formula  system  method  remark  initial-state Ga 1s binding-energy shift (relative to its element's mean in the defect-free film) [eV]  initial-state Ga 1s binding-energy shift (relative to the same atom without the defect) [eV]
amorphous InGaZnO4  Ga atom (bonded to 4 O; 3.96 Å from the defect) at an O vacancy (charge +2; the missing O was bonded to 1 In, 1 Ga and 2 Zn; nearest metals Ga at 2.0 Å, Zn at 2.1 Å, Zn at 2.2 Å, In at 2.4 Å and Ga at 3.5 Å)  r²SCAN  not checked against measurements; a learned potential made the glass; without the cell's charged background, about 0.2 eV higher per unit of positive charge; with the core hole its sign may differ  0.24  0.38